Simulation summary

Formula; Symmetry; System; Functional; Remark; Effective mass of electrons [m_0]; experimental value
3C-SiC; F-43m; +3% biaxial strain in the (111) plane; GFN1-xTB (tight binding); -; 0.44; unstrained SiC (zincblende, F-43m): electron mass = 0.31 m_e
Sn₆Ge₂SSe₅Te₂; Pm; -; GGA-PBEsol; -; 0.20; -
ZrTi3O8; P-4m2; at 16 GPa; GLLB-SC; -; 0.82; -
YTaO₄; P4̄m2; -; PW91; doubtful; 0.69; -
MnZnO₃; R32; biaxial ε∥ = +3%, (0001) plane; GGA-PBEsol; doubtful; 3.15; -
SnPS₃; -; two-dimensional (2D) nanosheet; GGA-PBE; -; 0.65; -
GeHf₂O₆; C2; -; mBJ; -; 1.30; -
ordered AlSb₀.₈As₀.₂; R3m; -; PBE+D3(BJ); -; 0.12; -